{"compound": "hexagonal Ga2S", "space_group": "P63/mmc", "system": "(11-22)-oriented surface", "method": "r2SCAN+rVV10", "E_surf [J/m^2]": 0.23}
{"compound": "orthorhombic SF4", "space_group": "Fdd2", "system": "(010)-oriented surface", "method": "r2SCAN+rVV10", "IP [eV]": 8.62}
{"compound": "Ca3LaIr", "space_group": "Cmcm", "method": "r2SCAN, for the best-conducting or the mean polarisation", "remark": "above a zero of ε1 at 4.21 eV that is too damped to count", "lowest plasmon energy ħω_p (highest-conductivity or averaged polarization) [eV]": 9.78}
{"compound": "orthorhombic Sr2Ag2Hg2Nb3O10", "space_group": "Cmmm", "method": "r2SCAN+rVV10, for the best-conducting or the mean polarisation", "interband onset energy (interband ε₂ = 1, best-conducting or average polarisation) [eV]": 0.45, "lowest plasmon energy ħω_p (highest-conductivity or averaged polarization) [eV]": 2.18}
{"compound": "rhombohedral ScTa3O6", "space_group": "R-3", "system": "(3-1-21)-oriented surface", "method": "r²SCAN", "electron work function [eV]": 4.40}
{"compound": "Bi6TaO12", "space_group": "R-3", "method": "r2SCAN+rVV10", "lowest of the three principal plasma energies [eV]": 0.88, "middle principal plasma frequency normalised by the highest": 1, "solar absorptance of a flat surface [%]": 82, "visible light transmittance of a film 10 nm thick [%]": 88, "Q_LSP (−ε′/ε″) at 633 nm": 0.00, "optical reflectance for 633 nm light [%]": 15}
{"compound": "monoclinic LuCdF5", "space_group": "P21/c", "method": "PBE0", "calculated electronic band gap [eV]": 7.58}
{"compound": "hexagonal HfCoSn", "space_group": "P-62m", "method": "r²SCAN", "volume per atom [A^3/atom]": 17.2}
{"compound": "Ni3MnO6", "space_group": "R3", "method": "r2SCAN+U", "shear modulus of elasticity [GPa]": 108, "elastic modulus (E) [GPa]": 276}
{"compound": "Ta2NbRu3", "space_group": "Pmma", "system": "(211) surface", "method": "r²SCAN", "electron work function [eV]": 4.35}
{"compound": "trigonal Si7C9", "space_group": "P3m1", "method": "MPB, on r2SCAN+rVV10 with the gap of HSE06", "remark": "the shortest wavelength that was tried", "shortest anomalous-dispersion wavelength λ_min of a waveguide [nm]": 507}
{"compound": "cubic Cu9Al3Ge", "space_group": "P-43m", "method": "r²SCAN", "middle principal plasma frequency normalised by the highest": 1, "solar absorptance of a flat surface [%]": 30, "visible light transmittance of a film 10 nm thick [%]": 21, "Q_LSP (−ε′/ε″) at 633 nm": 0.54, "optical reflectance for 633 nm light [%]": 67, "ΔR between polarizations at 633 nm [points]": 0}
{"compound": "triclinic Mg4Zr13O30", "space_group": "P-1", "system": "(2-21)-oriented surface", "method": "r²SCAN", "E_surf [J/m^2]": 1.15}
{"compound": "ScHgPb", "space_group": "F-43m", "method": "r²SCAN", "volume per atom [A^3/atom]": 26.6}
{"compound": "cubic DyGa2Sn14", "space_group": "F-43m", "system": "(100)-oriented surface", "method": "r²SCAN", "remark": "4f levels left out", "IP [eV]": 4.50}
{"compound": "cubic Ba2OsO6", "space_group": "Fm-3m", "method": "HSE06", "calculated electronic band gap [eV]": 2.24}
{"compound": "Ta2O3Cl3", "space_group": "Cmmm", "system": "gap: HSE06, wavelength: 605, thickness: 500", "method": "r2SCAN with independent particles and HSE06's gap", "optical absorption coefficient α at 605 nm [per μm]": 0.40, "theoretical maximum solar cell efficiency for a film 500 nm thick [%]": 1.4, "independent-particle electronic dielectric constant": 3.78}
{"compound": "monoclinic Sc2ZrS5", "space_group": "C2/m", "method": "r2SCAN, at 300 K with vibrations", "equilibrium volume at 300 K (r2SCAN + phonons) [A^3/atom]": 22.85}
{"compound": "Cu4AlSi", "space_group": "P3m1", "method": "r²SCAN", "calculated electronic band gap [eV]": 0.00}
{"compound": "CaTh3P3", "space_group": "Pm-3m", "method": "r²SCAN", "magnetization M [μB/atom]": 0.00}
{"compound": "BC2As", "space_group": "I-42d", "system": "temperature: 300, grain: 20, mass of: As, mass: 12.0", "method": "Boltzmann equation in r2SCAN, with As's mass set to 12", "average lattice thermal conductivity at 300 K (BTE, r2SCAN) with the atomic mass of one element changed [W/m-K]": 383.51, "largest principal value of the r2SCAN BTE lattice thermal conductivity tensor at 300 K with the mass of one element artificially altered [W/m-K]": 388.00, "smallest principal component of the lattice thermal conductivity tensor at 300 K from the Boltzmann transport equation with r²SCAN and a modified mass for one element [W/m-K]": 374.53, "κL,max/κL,min at 300 K (r²SCAN, BTE, mass of one element modified)": 1.04, "orientationally averaged lattice thermal conductivity κl at 300 K with monoisotopic elements and mass substitution on one species (Peierls–Boltzmann equation, r2SCAN) [W/m-K]": 466.21, "mean relative phonon linewidth at 300 K (BTE, r2SCAN, one element's mass changed) [%]": 0.10}
{"compound": "Cr3BN", "space_group": "Cmcm", "method": "r²SCAN", "volume per atom [A^3/atom]": 9.4}
{"compound": "hexagonal KBa6Ag3Te14", "space_group": "P63/mcm", "system": "(10-12)-oriented surface", "method": "r2SCAN+rVV10", "E_surf [J/m^2]": 0.50}
{"compound": "cubic ScZrTc4", "space_group": "F-43m", "method": "r²SCAN", "E_form [eV atom⁻¹]": -0.32}
{"compound": "tetragonal Ba6Gd2Te3O18", "space_group": "I4/mmm", "method": "r²SCAN", "remark": "the magnetic order is undecided", "largest atomic magnetic moment [μB]": 6.82, "saturation magnetisation μ_0M_s [T]": 0.00, "magnetic energy difference ΔE = E_other − EFM (lowest-energy other order) [meV per magnetic atom]": 0.0}
{"compound": "Ba2ErCl7", "space_group": "P21/c", "method": "r2SCAN+rVV10", "shear modulus of elasticity [GPa]": 16, "elastic modulus (E) [GPa]": 43}
{"compound": "monoclinic ordered Mg0.5Zn0.5SiP2", "space_group": "C2", "method": "r2SCAN+rVV10", "ρ_calc [g/cc]": 2.83, "energy above the lowest-energy combination of other phases [meV per atom]": 11, "cohesion energy [eV atom⁻¹]": 3.86}
{"compound": "cubic SrThAsN", "space_group": "F-43m", "method": "r2SCAN+rVV10", "E_form [eV atom⁻¹]": -1.50}
{"compound": "orthorhombic Cs7GaAs2", "space_group": "Immm", "system": "wavelength: 555, thickness: 200", "method": "r²SCAN", "lowest of the three principal plasma energies [eV]": 1.18, "middle principal plasma frequency normalised by the highest": 0.70, "spectral width of the transparent region above the lowest plasmon frequency [eV]": 0.83, "optical reflectance for 555 nm light [%]": 9, "Q_LSP (−ε′/ε″) at 555 nm": 0.00, "lightness index L*": 35}
{"compound": "La10Se9S10", "space_group": "P-4", "system": "temperature: 300", "method": "Boltzmann equation in the hybrid HSE06", "HSE06-BTE ⟨κl⟩ at 300 K [W/m-K]": 1.83, "phonon thermal conductivity κph in the direction where it is lowest, from the Boltzmann equation with HSE06 at 300 K [W/m-K]": 1.79, "max/min LTC anisotropy at 300 K (DFT-HSE06 + BTE)": 1.08, "mean phonon Γ/ω (HSE06, 300 K) [%]": 1.8, "fraction of the lattice thermal conductivity due to wave-like tunneling at 300 K with the HSE06 hybrid functional [%]": 15}
{"compound": "tetragonal Fe2TeO6", "space_group": "P42/mnm", "system": "wavelength: 193", "method": "HSE06 with independent particles, at long wavelengths", "static refractive index (HSE06, independent-particle approximation)": 2.10, "static-limit birefringence Δn(0) at the HSE06 independent-particle level": 0.117}
{"compound": "Cs2HfWB2O9", "space_group": "C2221", "method": "r²SCAN", "shear modulus of elasticity [GPa]": 21, "elastic modulus (E) [GPa]": 53}